formula, symmetry, system, method, theoretical E_g [eV]
NaAgIn2Se3Te, P1, -, r2SCAN, 1.1
Al2B4As5P, Cm, -, MS-PBEl, 0.3
ZnN6, P2_1/c, -, HLE16, 4.0
PdAuIn2, P-3m1, ε_biax = -3% in the (0001) plane, TPSS, 0.0